Simulation summary

| crystal | symmetry | functional | volume [Å³/atom] |
|---|---|---|---|
| K8N18O18Sc9Zr18 | Cm, #8 | DFT-r2SCAN | 13 |
| C3Re4W | P-6m2, #187 | DFT-PBEsol | 11 |
| C3K2O6Zr6 | P-31m, #162 | DFT-r2SCAN | 15 |
| As2Cu2SeTe | Pmn21, #31 | DFT-r2SCAN | 23 |
| Gd6O(CO3)6(OH)4 | P3 | DFT-r2SCAN | 10 |
| NbMo4ReSi2 | P-4m2 | DFT-r2SCAN | 15 |
| CsF4Sc | P-62m, #189 | DFT-r2SCAN | 19 |
| GaAl2CrVSiO12 | P-1 | DFT-r2SCAN | 12 |